Simulation summary

When an O-on-C substitution in Zr4C3N (space group Pm-3m) (site fraction 1/12) is calculated with PBE, the mean density of states in a window of roughly ±0.4 eV centred on E_F is 0.216 states/eV per atom.
We ran PBE on the neutral Al vacancy (site 5 of 5) in Al5NbTi2 (space group Pmm2) (-3% biaxial strain in the (100) plane ({100} in the parent tetragonal cell), 32-atom supercell) and found that its mean density of states in a window of roughly ±0.4 eV centred on E_F is 0.619 states/eV per atom.
We ran optB88-vdW on Ti2TaGe2Si4 (space group P2) and found that its mean density of states in a window of roughly ±0.4 eV centred on E_F is 0.349 states/eV per atom and its mixing energy relative to Ta3Ge2Si4 and Ti3Ge2Si4 in the C222 structure is -19.91 meV atom⁻¹.
When the neutral S vacancy in 1T-titanium(IV) sulfide (space group P-3m1) (27-atom simulation cell) is calculated with GFN1-xTB (tight binding) (remark: doubtful: it relaxed to a cell whose proportions differ from the given one's by over 8%), the mean density of states in a window of roughly ±0.4 eV centred on E_F is 0.653 states/eV per atom.
We ran PBEsol on a Bi-on-Sn substitution in a sheet of SnTiS2Se2 (Bi doping level: 16.7%) and found that its mean density of states in a window of roughly ±0.4 eV centred on E_F is 0.237 states/eV per atom.
When a Pd-on-Ni substitution in NiRu (space group R-3m) (site fraction 1/16) is calculated with LDA, the mean density of states in a window of roughly ±0.4 eV centred on E_F is 1.501 states/eV per atom.
When NbZrCN (space group P4/mmm) (biaxially strained by +3.6% in the ordered crystal's own (001) plane) is calculated with optB88-vdW, the mean density of states in a window of roughly ±0.4 eV centred on E_F is 0.382 states/eV per atom.
When Cl substituting for Ga (next to 2 Ge) in Ga13Ge2 (space group R-3m) (1 in 26) is calculated with WC (remark: doubtful), the mean density of states in a window of roughly ±0.4 eV centred on E_F is 0.260 states/eV per atom.
When W substituting for Ta in TaN (space group P-6m2) (under -2.4% of biaxial strain in the (0001) plane, 1 in 18) is calculated with PBEsol, the mean density of states in a window of roughly ±0.4 eV centred on E_F is 0.072 states/eV per atom.
We ran PBE on a neutral O interstitial defect in moncheite (platinum ditelluride) (27-atom simulation cell) and found that its mean density of states in a window of roughly ±0.4 eV centred on E_F is 0.347 states/eV per atom.
We ran GFN1-xTB (tight binding) on S substituting for Se (next to 1 Mo and 2 Nb) in NbMoSe4 (space group Pmma) (1 in 16) and found that its mean density of states in a window of roughly ±0.4 eV centred on E_F is 0.546 states/eV per atom.
We ran r2SCAN+D4 on NaCdGa2 (space group Fm-3m) and found that its mean density of states in a window of roughly ±0.4 eV centred on E_F is 0.383 states/eV per atom.
We ran vdW-DF on a Ta-on-Nb substitution in NbWS3Te (space group P3m1) (site fraction 1/4) (remark: doubtful) and found that its mean density of states in a window of roughly ±0.4 eV centred on E_F is 0.474 states/eV per atom.
We ran PBE on the (001) surface of β-elemental tin (6.5 Å thick film) and found that its mean density of states in a window of roughly ±0.4 eV centred on E_F is 0.548 states/eV per atom.
When HfZr2TaS8 (space group P2) is calculated with r2SCAN+D3(BJ) (remark: doubtful), the mean density of states in a window of roughly ±0.4 eV centred on E_F is 0.279 states/eV per atom.
We ran PBE on a B-on-N substitution (next to 3 Hf and 3 Zr) in ordered Hf0.4Zr0.4Ti0.2N (space group R-3m) (B doping level: 20%) and found that its mean density of states in a window of roughly ±0.4 eV centred on E_F is 0.409 states/eV per atom.